Simulation summary

intermetallic AuCu3 (space group P63/mmc), substitutional Ni on the Cu site (Ni_Cu), 1 in 18
functional: PET-OMat-S (machine-learned potential)
ΔE_sub: 0.16 eV

Ni2AuSn (space group I4/mmm), In substituting for Sn, 1 in 8
functional: SevenNet-l3i5 (machine-learned potential)
remark: doubtful
ΔE_sub: -0.08 eV

α-MnMoO4 (space group C2/m), Ga substituting for Mn (site 2 of 2), 1 in 4
functional: PBEsol
remark: not the ground state
ΔE_sub: 0.46 eV

AgAlO2 (space group P63/mmc), Pb substituting for Ag, 1 in 8
functional: PBEsol
ΔE_sub: 0.31 eV

Cu2ZnAlSe4 (space group I-42m), Si substituting for Al, 1 in 4
functional: r2SCAN
ΔE_sub: 1.12 eV

Ag2HgGeSTe3 (space group Cm), substitutional Cl on the S site (Cl_S), 1 in 4
functional: r2SCAN
remark: doubtful
ΔE_sub: 0.00 eV

Ga6AlAs4Sb3 (space group Cm), Bi substituting for Sb (site 3 of 3), 1 in 9
functional: MACE-MPA-0 (machine-learned potential)
ΔE_sub: 0.51 eV

intermetallic ZrTiMoCu (space group F-43m), substitutional Mn on the Ti site (Mn_Ti), 1 in 8
functional: r2SCAN
remark: doubtful
ΔE_sub: 0.68 eV

alpha-Cr, substitutional Lu atom (Lu_Cr), 1 in 32
functional: OFR2
ΔE_sub: 2.71 eV

Sn7ZnO8 (tin zinc oxide) (space group Amm2), substitutional Cu on the Sn site (Cu_Sn) (site 2 of 5), 1 in 14
functional: MACE-MPA-0+D3(BJ) (machine-learned potential)
ΔE_sub: 1.97 eV

intermetallic La2Ag3InAl4 (space group P-4m2), substitutional Li on the Ag site (Li_Ag) (5-fold site), 1 in 12
functional: MACE-MPA-0 (machine-learned potential)
ΔE_sub: 0.69 eV

MgRuRhSi (magnesium ruthenium rhodium silicide) (space group F-43m), substitutional Sn on the Si site (Sn_Si), 1 in 8
functional: rev-vdW-DF2
remark: doubtful: it includes the strain energy of another functional's geometry
ΔE_sub: 1.66 eV

YCu3Al2 (space group Cmcm), Lu substituting for Y, 1 in 4
functional: PET-OMat-S (machine-learned potential)
ΔE_sub: 0.13 eV

InGaS3 (indium gallium sulfide) (space group P61), substitutional Pb on the In site (Pb_In), 1 in 6
functional: PBEsol+D3(BJ)
remark: doubtful: it includes the strain energy of another functional's geometry
ΔE_sub: 1.32 eV

cubic BAs (space group F-43m), Cl substituting for As, 1 in 27
functional: SCAN+rVV10
ΔE_sub: 4.26 eV

ordered Mg0.5Zn0.5Se0.5Te0.5 (space group R3m), substitutional Bi on the Se site (Bi_Se), 1 in 16
functional: PET-OMat-S (machine-learned potential)
ΔE_sub: 3.06 eV

MgMnP (space group P4/nmm), Pb substituting for Mg, 1 in 8
functional: LDA
remark: doubtful: it includes the strain energy of another functional's geometry
ΔE_sub: 5.49 eV

scheelite-type BaWO4 (space group I41/a), substitutional Zr on the W site (Zr_W), 1 in 8
functional: HSE06
ΔE_sub: 3.57 eV

HfCuSn (space group P63mc), Zr substituting for Hf, 1 in 12
functional: r2SCAN
ΔE_sub: -0.42 eV

Sc2PbHfO6 (scandium lead hafnium oxide) (space group R3), substitutional Mg on the Sc site (Mg_Sc) (site 2 of 2), 1 in 8
functional: r²SCAN+rVV10
ΔE_sub: 4.09 eV

ZnS (zinc sulfide) (space group Cm), substitutional Si on the S site (Si_S) (site 4 of 5), 1 in 20
functional: r2SCAN
remark: doubtful
ΔE_sub: 4.71 eV

Hf4InGaN2 (space group P-6m2), C substituting for N, 1 in 8
functional: PBEsol
ΔE_sub: 1.30 eV

stannite Cu2CdSnS4 (space group I-42m), Fe substituting for Cu, 1 in 8
functional: MACE-MPA-0 (machine-learned potential)
ΔE_sub: 0.52 eV

ScHf5C6 (scandium hafnium carbide) (space group C2/m), substitutional Zr on the Hf site (Zr_Hf) (site 1 of 3), 1 in 20
functional: HSE06
remark: doubtful: it includes the strain energy of another functional's geometry
ΔE_sub: 0.13 eV

ReSTe (space group I-4m2), Ce substituting for Re, 1 in 8
functional: PBEsol
ΔE_sub: -1.29 eV

ordered SnSi1.5Ge1.5C (space group I-4m2), substitutional In on the Si site (In_Si) (next to 4 C), 1 in 15
functional: HSE06
ΔE_sub: -0.95 eV

TaIrSi (tantalum iridium silicide) (space group P21/m), substitutional Bi on the Si site (Bi_Si) (next to 5 Ir and 4 Ta), 1 in 12
functional: HSE06
remark: doubtful: it includes the strain energy of another functional's geometry
ΔE_sub: 4.71 eV

Cu3AsSe4 (space group I-42m), N substituting for Se, 1 in 16
functional: PBEsol
ΔE_sub: 1.57 eV

KB3S5 (space group P1), substitutional Ga on the B site (Ga_B) (site 2 of 3), 1 in 12
functional: PBEsol
ΔE_sub: -0.03 eV

LaRh2GaGe (space group I4mm), Si substituting for Ga, 1 in 5
functional: BLYP
remark: doubtful: it includes the strain energy of another functional's geometry
ΔE_sub: -0.37 eV

Sr2Ni4Ga3Sn (space group C222), Al substituting for Ga (4-fold site), 1 in 9
functional: WC
remark: doubtful: it includes the strain energy of another functional's geometry
ΔE_sub: -0.05 eV

epsilon-Co3N, substitutional C on the N site (C_N), 1 in 6
functional: HSE06
remark: doubtful: the cell isn't fully relaxed
ΔE_sub: -0.15 eV